Computed values

* clean amorphous InGaZnO4 after replacing O with 2 Br at 3.4 nm⁻², recoil ejection of InBr from the surface, centre-of-mass kick of 8.879 eV on InBr along the outward normal, anchored by 3 In-O and 2 In-Br bonds, In lying 1.86 Å under the highest atom, 1.16 nm² cell, 0 K, one trajectory: r2SCAN molecular dynamics (remark: a learned potential made the glass) polar emission angle of InBr2 on clearing the surface 44 degrees, lateral center-of-mass kinetic energy of InBr2 upon detachment from the surface 0.52 eV, internal kinetic energy of InBr2 at the moment of escape 0.25 eV, instantaneous kinetic energy of the substrate atoms as the InBr2 breaks clear 1.51 eV, largest slab-atom displacement at the moment the ejected InBr2 comes clear 1.20 Å
* Si(100)-(2×1):H surface (one H per dimer atom) after substitution of I for H at 3.4 sites/nm², recoil ejection of SiI from the surface, T = 0 K, supercell area 1.18 nm², one trajectory following a 31.27 eV outward normal recoil of the whole SiI species, with its Si atom 2.27 Å deeper than the topmost atom and 3 Si–Si bonds to the surface: r2SCAN molecular dynamics ejection angle from the surface normal as the Si clears the surface 29 degrees, E_kin,∥(Si) on clearing the surface 0.17 eV, E_kin of the slab at the instant the ejected Si clears the surface 0.71 eV, maximum substrate atom displacement at the moment of Si escape 0.87 Å